Computed values

Ag8In3 (C2/m, monoclinic) | PBEsol | density of electronic states g(E) within roughly 0.4 eV on either side of the Fermi level: 0.271 states/eV per atom
Ge4NP7 (R3, rhombohedral) | r2SCAN | density of electronic states g(E) within roughly 0.4 eV on either side of the Fermi level: 0.226 states/eV per atom
CuNi4Ti (F-43m, cubic), Va_Cu×, 24-atom cell | PBEsol | density of electronic states g(E) within roughly 0.4 eV on either side of the Fermi level: 0.804 states/eV per atom
CoNiRh2Sc4 (C2/m, monoclinic) | r2SCAN | density of electronic states g(E) within roughly 0.4 eV on either side of the Fermi level: 0.565 states/eV per atom
Heusler NbRu2Al, bismuth-for-aluminum substitution, 1 of 8 replaced | PBEsol | density of electronic states g(E) within roughly 0.4 eV on either side of the Fermi level: 0.529 states/eV per atom
BaBiSbZn (C2/m, monoclinic), C_i×, 32-atom cell | r2SCAN+D3(BJ) | density of electronic states g(E) within roughly 0.4 eV on either side of the Fermi level: 0.209 states/eV per atom
BPtRh2Sc (P4/mmm, tetragonal), Rh_Pt×, 30-atom cell | HSE03 | density of electronic states g(E) within roughly 0.4 eV on either side of the Fermi level: 0.278 states/eV per atom
AuBaMgZn (R3m, rhombohedral), Mg_Au×, 32-atom cell | r2SCAN | density of electronic states g(E) within roughly 0.4 eV on either side of the Fermi level: 0.583 states/eV per atom
GeSiZr3 (C2/m, monoclinic), Va_Zr× (next to 4 Ge and 2 Si), 30-atom cell | r2SCAN | density of electronic states g(E) within roughly 0.4 eV on either side of the Fermi level: 0.677 states/eV per atom
AlGaMn (P42/mmc, tetragonal) | mBEEF | density of electronic states g(E) within roughly 0.4 eV on either side of the Fermi level: 0.455 states/eV per atom | spin polarization near E_F: -19.79 % | highest spin magnetic moment among all atomic sites: 2.355 μB
Au9Mg2Zn (P4/mmm, tetragonal), Va_Au× (site 1 of 4), 24-atom cell | HSE06 | density of electronic states g(E) within roughly 0.4 eV on either side of the Fermi level: 0.219 states/eV per atom
Ta3Zr3GaBi2 (P-62m) | SCAN (remark: doubtful: the cell's symmetry or starting geometry may have kept it from a lower structure) | density of electronic states g(E) within roughly 0.4 eV on either side of the Fermi level: 0.877 states/eV per atom
Al4CuRu3 (Pmmm, orthorhombic) | HSE06 | density of electronic states g(E) within roughly 0.4 eV on either side of the Fermi level: 0.176 states/eV per atom
Cu2Si4TiZr (P4mm, tetragonal), Va_Si× (next to 4 Si, 2 Ti and 2 Zr), 32-atom cell | PBEsol | density of electronic states g(E) within roughly 0.4 eV on either side of the Fermi level: 0.442 states/eV per atom
La2PtCu3Al4 (P-4m2), Si substituting for Al (site 2 of 3), 1 in 16 | r2SCAN | density of electronic states g(E) within roughly 0.4 eV on either side of the Fermi level: 0.580 states/eV per atom
GeNiSiZr2 (C2/m, monoclinic) | BEEF-vdW | density of electronic states g(E) within roughly 0.4 eV on either side of the Fermi level: 0.551 states/eV per atom
CoNi5 (P2/m, monoclinic) | r2SCAN | density of electronic states g(E) within roughly 0.4 eV on either side of the Fermi level: 1.085 states/eV per atom | spin polarization near E_F: -75.09 % | highest spin magnetic moment among all atomic sites: 1.953 μB
AgLaSb2 (P4/nmm, tetragonal) | r2SCAN (remark: doubtful) | density of electronic states g(E) within roughly 0.4 eV on either side of the Fermi level: 0.242 states/eV per atom
YPd5Sn (P4/mmm), neutral Pd vacancy (12-fold site), 28-atom cell | HSE06 | density of electronic states g(E) within roughly 0.4 eV on either side of the Fermi level: 0.171 states/eV per atom
AuGa3V12 (Pmmm, orthorhombic), Va_V× (site 3 of 5), 32-atom cell | r2SCAN+SOC | density of electronic states g(E) within roughly 0.4 eV on either side of the Fermi level: 1.216 states/eV per atom
In4PdSr (P21/m, monoclinic), Y_Sr, 1 in 4 | WC | density of electronic states g(E) within roughly 0.4 eV on either side of the Fermi level: 0.378 states/eV per atom
Pd3In (Pm-3m), Bi substituting for In, 1 in 8 | HISS | density of electronic states g(E) within roughly 0.4 eV on either side of the Fermi level: 0.386 states/eV per atom
C3FeSc3 (Cmcm, orthorhombic), Pt_Fe, 1 in 4 | PBEsol | density of electronic states g(E) within roughly 0.4 eV on either side of the Fermi level: 0.560 states/eV per atom | spin polarization near E_F: 3.24 % | total spin magnetic moment of the cell: 1.433 μB | highest spin magnetic moment among all atomic sites: 0.676 μB
Pt2CuGa (P4/mmm) | OFR2 | density of electronic states g(E) within roughly 0.4 eV on either side of the Fermi level: 0.237 states/eV per atom
B2 AlRu, Sb_Al, 12.5% Sb | r2SCAN (remark: doubtful) | density of electronic states g(E) within roughly 0.4 eV on either side of the Fermi level: 0.564 states/eV per atom
Ti2V2N (P4/mmm) | HSE06 | density of electronic states g(E) within roughly 0.4 eV on either side of the Fermi level: 0.542 states/eV per atom | shear modulus (VRH average): 103.1 GPa | VRH Young's modulus: 266.8 GPa | Voigt-Reuss-Hill Poisson ratio ν_VRH: 0.294 | polycrystalline longitudinal sound velocity: 8.059 km/s | transverse elastic wave velocity in the polycrystal: 4.356 km/s
L12 Pt3Sn (Pm-3m, cubic), Be_Pt, 4.17% Be | v2-sregTM | density of electronic states g(E) within roughly 0.4 eV on either side of the Fermi level: 0.315 states/eV per atom
La2Fe2Al2C (C2/m), K substituting for La, 1 in 8 | r2SCAN+rVV10+SOC | density of electronic states g(E) within roughly 0.4 eV on either side of the Fermi level: 0.705 states/eV per atom
HfSb2Ta (P21, monoclinic) | PBEsol | density of electronic states g(E) within roughly 0.4 eV on either side of the Fermi level: 0.501 states/eV per atom | shear modulus (VRH average): 70.07 GPa | VRH Young's modulus: 180.2 GPa | maximum zone-centre vibrational frequency of the computational cell: 209.6 cm-1 | E_mix (ref. HfSb and TaSb, both P213): -6.064 meV/atom | Voigt-Reuss-Hill Poisson ratio ν_VRH: 0.286
Cu11LaNi (P-1, triclinic), Ni_Cu× (next to 12 Cu, 1 La and 1 Ni), 26-atom cell | HSE12s | density of electronic states g(E) within roughly 0.4 eV on either side of the Fermi level: 0.276 states/eV per atom
GaGeNi2O6 (R3, rhombohedral), Va_O× (site 1 of 2), 40-atom cell | HSE06 | density of electronic states g(E) within roughly 0.4 eV on either side of the Fermi level: 0.085 states/eV per atom | spin polarization near E_F: 94.63 % | total spin magnetic moment of the cell: 12 μB | highest spin magnetic moment among all atomic sites: 1.698 μB
AuLa2Rh3Sb4 (P-4m2, tetragonal), Au_Sb× (site 3 of 3), 30-atom cell | HISS | density of electronic states g(E) within roughly 0.4 eV on either side of the Fermi level: 0.352 states/eV per atom